First-principles data

CdZnAg2 in I-4m2 / MACE-MPA-0 (machine-learned potential) (remark: without LO-TO splitting) / highest phonon wavenumber at q = 0 (without LO–TO splitting): 140 1/cm
Sn2Ta in I4/mcm / sX-LDA / calculated band-gap energy: 0.00 eV
ScNi4Ga in Cmmm / HSE03 / lowest optical-branch frequency at the BZ center (negative for an imaginary mode): 79.85 1/cm
Ag in Fm-3m, -0.8% uniaxial strain along [111] / PBEsol / intrinsic resistivity at 300 K: 1.6 uOhm cm; vs measured: unstrained Ag (fcc, Fm-3m): resistivity 1.62 μΩ cm (293 K)
SnAl2MgAs4 in I-42m / optB86b-vdW / CBM effective mass: 0.09 m_0
Cu2RhBa in R3m / SCAN / calculated band-gap energy: 0.00 eV
HgLaNaBr6 in P312, at 1 GPa / HSE06 / lowest optical-branch frequency at the BZ center (negative for an imaginary mode): 17.87 1/cm
ZnHg2MgO4 in Cm / r2SCAN / ΔE_f: -1.22 eV per atom
Ag2SrSe2 in I4/mmm / PBEsol / CBM effective mass: 0.08 m_0
Ga2NAs in P-4m2, +1.5% shear strain between [110] and [001] / LDA / calculated band-gap energy: 0.00 eV
InCu4Co in F-43m / r2SCAN (remark: not the ground state; doubtful) / Hill-averaged shear modulus G_H: 11.42 GPa / E_Hill: 33.30 GPa / C11: 162.1 GPa / C12: 117.0 GPa / C44: 6.98 GPa / ν (Hill average): 0.458
Zn3La2 in P-3m1 / r2SCAN / volume per atom: 23.4 Å3/atom
PtRu5 in P-62m / PET-MAD-S 1.6 (machine-learned potential) (remark: without LO-TO splitting) / highest phonon wavenumber at q = 0 (without LO–TO splitting): 238 1/cm
Cs4KCuO2S in P4/mmm / r2SCAN (remark: without LO-TO splitting) / highest phonon wavenumber at q = 0 (without LO–TO splitting): 625 1/cm
Ge2N2O in Imm2, +1.6% biaxial strain in the (001) plane / LDA / strain energy: 4.482 meV/atom / half-trace of the in-plane stress tensor (compression negative): 3.362 GPa
Fe4LaSr3C4 in I4mm / MACE-MPA-0 (machine-learned potential) / B_0: 62 GPa
TeBr3 in Cm / optB88-vdW / calculated band-gap energy: 1.61 eV
Cu2ZnSiS4 in Pc / r2SCAN / lowest optical-branch frequency at the BZ center (negative for an imaginary mode): 69.85 1/cm
AuFeF6 in R-3, +1.6% biaxial strain in the (10-10) plane, other dimensions held / HSE06 / calculated band-gap energy: 2.51 eV
LiGeNO in R3m / LDA (remark: doubtful) / direction-averaged hole mass m_h (harmonic mean): 1.202 m_0
HfZr2SSe5 in P3m1 / r²SCAN+D3(BJ) / D_calc: 5.833 g/cm^3 / average distance from each atom to its closest neighbor: 2.654 Å / lattice constant a: 3.752 Å / c-axis length: 18.39 Å / ⟨d⟩ from the Zr site to its 6 NNs: 2.682 Å
MgPbP2 in I-42d / PET-OMAD-S (machine-learned potential) / volume per atom: 26.2 Å3/atom
PtHf2S5Se in P3m1, +1% uniaxial strain along [1-100] / DD-RSH-CAM / calculated band-gap energy: 1.27 eV
Lu3MgN in Pm-3m / PET-OMAD-S (machine-learned potential) / Hill-averaged shear modulus G_H: 55.38 GPa / E_Hill: 137.2 GPa / C11: 153.1 GPa / C12: 54.82 GPa / C44: 59.97 GPa / ν (Hill average): 0.239
Pt5Ta in C2/m, -1.5% biaxial strain in the (001) plane / HSE06 / density of states within about 0.2 eV of the Fermi energy: 0.407 states/eV per atom / strain energy: 7.742 meV/atom / half-trace of the in-plane stress tensor (compression negative): -5.565 GPa
LiYSe2 in P3m1 / v2-sregTM / CBM effective mass: 0.84 m_0
GaSrB2O6 in R-3, +1% biaxial strain in the (0001) plane, other dimensions held / optB88-vdW / density of states within about 0.2 eV of the Fermi energy: 0.749 states/eV per atom
InCuPt2 in I4/mmm / r2SCAN / intrinsic resistivity at 300 K: 3.6 uOhm cm
BaSrYAsO6 in F-43m / MS-B86bl / volume per atom: 13.8 Å3/atom
InGa3Sb2As2 in R3m / mBEEF / volume per atom: 27.4 Å3/atom
Ir2Te in P6_3/mmc / HISS (remark: without LO-TO splitting) / highest phonon wavenumber at q = 0 (without LO–TO splitting): 193 1/cm
Mo2HfTaP4 in Amm2 / LDA / density of states within about 0.2 eV of the Fermi energy: 0.309 states/eV per atom